Simulation summary

Task: estimate the ωB97X-D3(BJ) result for an intermediate in the gas-phase ligand-exchange reaction IrF6 + In(CH3)3 → Ir(CH3)F5 + In(CH3)2F (quartet, reactive bonds: old Ir-F and new In-F only).
Answer: In-F internuclear distance for the bond formed in going from reactants to products 2.26 Å and Mayer bond order of the In–F bond formed in the reaction 0.26

Q: What does r2SCAN+rVV10//rev-vdW-DF2 give for adsorbed AlF on Al-terminated NiAl(100) (remark: the same calculation in rev-vdW-DF2 missed its lab check)?
A: The surface binding energy of the adsorbate, Eb (negative if bound) is -2.88 eV and the reaction energy of formation from solid aluminum, gaseous HF and gaseous H2 is -2.42 eV.